Computed values

According to r2SCAN on r2SCAN+rVV10 geometries, an N atom (bonded to 2 C) of intact adsorbed 1,2,4-triazole on OH-terminated m-HfO₂(1̄11) (terminal OH: 2.3 nm⁻², bridging OH: 2.3 nm⁻²) (adsorption density 0.76 nm⁻²) has a ground-state partial charge on N from Bader analysis of -1.25 e, a QTAIM charge of N in the presence of the core hole, including the hole's charge of -1.10 e and an increase in the adsorbate's Bader electron population with the core hole (an overestimate of the charge transfer) of 0.12.